Computed values

| crystal | space group | case | functional | remark | result |
|---|---|---|---|---|---|
| diamond-cubic Ge | - | Ti interstitial, net spin 2 μB at charge +2 and 3 μB at charge +1 | DD-r2SCAN | such values missed their lab check | photoluminescence linewidth at 0 K for recombination of a conduction-band electron with the defect in charge state +2 0.07 eV |
| bare (100) face of ZrN | - | - | r2SCAN on r2SCAN+rVV10 geometries | - | vacuum work function 2.3 eV |
| tetragonal (P42/nmc) ZrO2 with Be on 3.12% of the cation sites and compensating vacancies on 1.56% of the O sites | - | clamped to the polar phase's (111) plane at +2% biaxial strain, in its own lowest orientation, one quasi-random Zr31BeO63 cell | LDA | not checked against measurements; the tetragonal cell is distorted, and is tetragonal only on average | average high-frequency dielectric constant ε<sub>∞</sub> 5.40 |
| gas-phase dissociative electron attachment e⁻ + SiMe(OH)3 → SiMe(OH)2 + OH⁻ | - | - | CCSD(T)//ωB97X-D3(BJ) | not checked against measurements | thermochemical reaction threshold ΔE(0 K) 4.08 eV |
| near-interface regular Zn–O bond, a-HfO<sub>2</sub> on a-InGa<sub>3</sub>Zn<sub>2</sub>O<sub>8</sub> | - | 0.3 Å into the amorphous HfO2 from interface 1, total charge 0, reaction: Zn-O + H2 → Zn-H + H-O | RPBE | one path at one site in one model; the bonds that change differ from those named; not checked against measurements | forward reaction barrier 0.05 eV |
| rhombohedral GaInO<sub>4</sub>Zn | R3m, No. 160 | Ge on the Ga site, with the pure elements as reservoirs | r2SCAN with HSE06 band edges | not checked against measurements | ΔH<sub>f</sub> (E<sub>F</sub> = E<sub>VBM</sub> + E<sub>g</sub>/2) 0.10 eV; defect charge state q (E<sub>F</sub> at midgap) 1 e |
| adsorbate-free Ir(111) | - | surface Ir atom (bonded to 9 Ir, and to O of the adsorbate; level with the adsorbate-free surface's top heavy atom) beside reacted WOCl4 (split into Cl3OW (on Ir) and Cl (on Ir)), coverage 0.98 per nm² | RPBE ΔSCF on r2SCAN+rVV10 geometries | its lab check passed, but had no case like this; other products may be lower | Ir 4f7/2 core-level binding energy relative to E<sub>F</sub> (calibrated against one experimental peak) 60.72 eV; Ir 4f7/2 chemical shift referenced to the substrate's own Ir 4f7/2 line -0.09 eV |
| dried a-SiO<sub>2</sub> with strained, exposed Si sites and 1.4 free OH/nm² | - | (cyclopentadienyl)tris(dimethylamido)hafnium adsorbed, 1.45 nm² cell, gas at 10 Pa | transition-state theory on optB88-vdW//r2SCAN+rVV10 | not checked against measurements; one patch of a glass that a learned potential made; the adsorbed molecule has a nearly broken bond; the slab has a lower form | base-10 logarithm of the equilibrium fractional coverage of the intact adsorbate at 250 °C, without reactions 0.0 |
| formation of [Co(C<sub>6</sub>H<sub>4</sub>N<sub>3</sub>)(H<sub>2</sub>O)<sub>5</sub>]⁺ from [Co(H<sub>2</sub>O)<sub>6</sub>]²⁺ and C<sub>6</sub>H<sub>4</sub>N<sub>3</sub>⁻ with release of H<sub>2</sub>O in aqueous solution | - | ligand, in any protonation state: benzotriazole | PBE0-D3(BJ)/SMD//B3LYP-D4 with 12 explicit outer waters | the same calculation in ωB97M-V/SMD missed its lab check; the method's mean absolute error on like measurements is 2.2 log units | common logarithm of the equilibrium binding constant at 25 °C 4.9 |
| amorphous indium gallium zinc oxide (In:Ga:Zn = 3:1:1 in atomic ratio) with interstitial hydrogen | - | mean over samples | HISS + transition-state theory with r2SCAN prefactors | a learned potential made the glass; the activation energy is too high, to judge by measurements | E<sub>a</sub> from an Arrhenius fit of the defect diffusivity over 100–400 °C, charge state +1 1.35 eV |
| tetragonal LaPd<sub>2</sub>Si<sub>2</sub> | I4/mmm, No. 139 | - | PBEsol + Boltzmann transport | the same calculation in r2SCAN missed its lab check | a-axis phonon-limited resistivity at 673 K 62.0 μΩ cm; c-axis phonon-limited resistivity at 673 K 27.0 μΩ cm; direction-averaged phonon-limited resistivity at 673 K 43.3 μΩ cm |
| wurtzite Ga<sub>0.75</sub>Sc<sub>0.25</sub>N with 12.5% Gd on the cation sublattice | - | stress-free, one quasi-random Ga30Sc12Gd6N48 cell | r²SCAN | not checked against measurements | open-circuit longitudinal sound velocity along the c axis 6.42 km/s |
| Ru(0001)-(2×2) with 0.25 ML of O in hcp sites | - | C atom (bonded to 3 H and N; one of 2 alike) of intact adsorbed 1,3-dimethylimidazol-2-ylidene, coverage 0.99 per nm² | PBEsol ΔSCF on r2SCAN+rVV10 geometries | not checked against measurements; a bond of the surface opens | core-level C 1s binding-energy shift (relative to C bonded to 3 H and N in gaseous IMe, after adding the adsorbate-free surface's work function) -0.33 eV |
| AlN(10-10), with one NH2 on each top Al and one H on each top N, after replacing 4.3 NH2 per nm² by F | - | 0.93 nm² cell | r2SCAN+rVV10 | - | valence-band maximum (VBM) of the upper half-slab on the absolute vacuum scale -6.40 eV; LUMO energy of the top half of the slab with respect to the vacuum level -2.01 eV |
| Mo(110)-(2×1)-O (θ = 1/2, 3-fold hollow sites) | - | In atom (in CH3In; bonded to C, and to 3 Mo of the surface) of reacted InMe3 (split into CH3In (on Mo) and 2 × CH3 (on Mo)), coverage 0.89 per nm² | r2SCAN+rVV10 | other products may be lower | d(In–C) 2.14 Å; closest In–Mo contact distance to the surface 2.84 Å; longest In–Mo bond length to the surface 3.06 Å; vertical offset Δz from the highest non-H atom of the pre-adsorption surface 1.3 Å |
| gas-phase dissociation InMe(OH2)⁻ (in loosely held pieces) → In(OH2) + CH3⁻ | - | - | ωB97M-V//ωB97X-D3(BJ) | not checked against measurements | dissociation energy at 0 K 2.48 eV |
| m-HfO<sub>2</sub> | - | Na on the Hf site, net spin 1 μB at charge -2 and 0 μB at charge -3 | HSE06 | one charge is never the lowest (negative U); from an extrapolated curve; such values missed their lab check | E<sub>rel</sub> (q = -2, from the q = -3 geometry) 1.32 eV; Huang–Rhys factor on the q = -2 potential energy surface, starting from the q = -3 structure 40 |
| gas-phase dissociative ionization e⁻ + Fe(CO)4(CNMe) → Fe(CO)3(CNMe)⁺ + CO + 2 e⁻ | - | CNMe: methyl isocyanide | r2SCAN-D4//ωB97X-D3(BJ) | the double hybrid and the other functionals disagree; a ground state's spin is unsure | thermochemical reaction threshold ΔE(0 K) 8.70 eV |
| gaseous C6F14 | - | name: perfluorohexane | binary-encounter-Bethe (BEB) theory on Hartree-Fock orbitals with an ωB97M-V threshold | not checked against measurements; its ionization threshold is unsure | total electron ionization cross section at 15 eV 0.119 Å²; total electron ionization cross section at 20 eV 0.726 Å²; total electron ionization cross section at 30 eV 5.85 Å²; total electron ionization cross section at 50 eV 13.4 Å²; total electron ionization cross section at 70 eV 17.2 Å²; total electron ionization cross section at 100 eV 19.4 Å² |
| clean β-Si<sub>3</sub>N<sub>4</sub>(0001) slab | - | C atom (bonded to 3 H and N; one of 2 alike) of intact adsorbed HNMe2, coverage 0.67 per nm² | HSE06 ΔSCF on r2SCAN+rVV10 geometries | its lab check passed, but had no case like this; the surface is metastable, as it has a lower form | C 1s XPS binding energy referred to the vacuum level of the surface before adsorption and calibrated to a single measured peak 291.75 eV |
| gas-phase dissociative ionization e⁻ + Rh(acac)(C4H6) → Rh(acac) + 1,3-C4H6⁺ + 2 e⁻ | - | acac: acetylacetonato, ligand: butadiene | ωB97M-V//ωB97X-D3(BJ) | not checked against measurements; a ground state's spin is unsure; spin-contaminated | thermochemical reaction threshold ΔE(0 K) 11.62 eV |
| amorphous In-Ga-Zn-O (In:Ga:Zn = 2:1:2) | - | O atom (bonded to 2 In and 2 Zn; 3.20 Å from the defect) at an O vacancy (charge +2; the missing O was bonded to 2 Ga and 1 Zn; nearest metals Zn at 2.1 Å, Ga at 2.3 Å, Ga at 2.8 Å, Zn at 3.1 Å and In at 3.1 Å) | LAK on r2SCAN geometries | such values missed their lab check; a learned potential made the glass | ¹⁷O quadrupole coupling constant (C_Q) -2.86 MHz |
| gaseous CoCl2(NMe3) | - | name: dichloro(trimethylamine)cobalt | ωB97X-D3(BJ) | - | vibrational zero-point energy 3.441 eV |
| the gas-phase dissociation Ir(SiH3)(CO)3⁻ → Ir(CO)3 + SiH3⁻ | - | - | ωB97M-V//ωB97X-D3(BJ) | not checked against measurements | dissociation energy at 0 K 3.66 eV |
| (0001) LaF<sub>3</sub> surface | - | reaction La* + en(g) → La(en)* (en = ethylenediamine) at a top La atom (originally bonded to 9 F), 1.33 nm² cell | ωB97M-V//r2SCAN+rVV10 | not checked against measurements | energy change on ligand uptake -1.65 eV |
| hexagonal GaN | - | Si–vacancy defect pair (Si<sub>Ga</sub>–V<sub>N</sub>), net spin 1 μB at charge +3 and 0 μB at charge +2, in a metastable form at charge +2 | HSE06 | one charge is never the lowest (negative U); the pair isn't bound at some charges; such values missed their lab check | E<sub>rel</sub> (q = +3, from the q = +2 geometry) 0.89 eV; Huang–Rhys factor on the q = +3 potential energy surface, starting from the q = +2 structure 36; effective phonon frequency ħΩ for charge state +3 in the +3/+2 configuration coordinate diagram 22 meV; E<sub>rel</sub> (q = +2, from the q = +3 geometry) 1.00 eV; Huang–Rhys factor on the q = +2 potential energy surface, starting from the q = +3 structure 36; effective phonon frequency ħΩ for charge state +2 in the +3/+2 configuration coordinate diagram 25 meV |
| Ta(NH<sub>2</sub>)Cl* → TaCl* + NH<sub>2</sub>* on the N-terminated ε-TaN(10-11) surface | - | - | r2SCAN+rVV10//rev-vdW-DF2 | the same calculation in rev-vdW-DF2 missed its lab check | forward barrier E<sub>a</sub>,fwd, referenced to the adsorbed reactant 0.70 eV |
| the gas-phase dissociative ionization e⁻ + SiI(NMe2)2 → SiI(NMe2) + NMe2⁺ + 2 e⁻ | - | - | r2SCAN-D4//ωB97X-D3(BJ) | not checked against measurements; a ground state's spin is unsure; the ion is taken intact, though it has a lower isomer | thermochemical reaction threshold ΔE(0 K) 10.65 eV |
| LiNbO3 | R3c | LiNbO3-type structure, in tension along [2-1-13], other stresses relaxed | r²SCAN | - | separation of the niobium–oxygen neighbours most extended by the load at 0% applied tensile strain 2.135 Å; separation of the niobium–oxygen neighbours most extended by the load at 1% applied tensile strain 2.165 Å; separation of the niobium–oxygen neighbours most extended by the load at 2.5% applied tensile strain 2.218 Å; separation of the niobium–oxygen neighbours most extended by the load at 5% applied tensile strain 2.317 Å; separation of the niobium–oxygen neighbours most extended by the load at 7.5% applied tensile strain 2.444 Å; separation of the niobium–oxygen neighbours most extended by the load at 8.8% applied tensile strain 2.514 Å |
| adsorbate-free Rh(111) | - | F atom (bonded to Ti, and to Rh of the surface; one of 3 alike) of intact adsorbed TiF4, coverage 1.01 per nm² | RPBE ΔSCF on r2SCAN+rVV10 geometries | its lab check passed, but had no case like this | F 1s core-level binding energy relative to E<sub>F</sub> (calibrated against one experimental peak) 683.41 eV |
| bare W(110) | - | Mo(C6H6)2 adsorbed on a full inhibitor layer of acetic acid (bound by AcOH → C2H3O2* + ½ H2; 7.4 per nm²), 1.48 nm² cell | transition-state theory on optB88-vdW//r2SCAN+rVV10 | not checked against measurements; a structure isn't fully relaxed; with estimated vibrations | decadic logarithm of the molecular desorption rate constant in s⁻¹ at 150 °C 11.4; decadic logarithm of the molecular desorption rate constant in s⁻¹ at 250 °C 12.4; decadic logarithm of the molecular desorption rate constant in s⁻¹ at 350 °C 13.0 |
| 180° ferroelectric domain wall lying in the (11-20) plane of wurtzite Al<sub>0.833</sub>Sc<sub>0.167</sub>N | - | the armchair inversion boundary, one random arrangement of 240 sites | PBEsol on r2SCAN+rVV10 geometries | not checked against measurements | areal energy density of the domain wall 246 mJ/m²; average activation energy per unit wall area for moving a flat domain wall by one step 224 mJ/m² |